Simulation summary

According to r2SCAN, a nanosheet of VS2 (isotropic in-plane strain of +1.2%) has a spin polarization near the Fermi level of -11.08 %.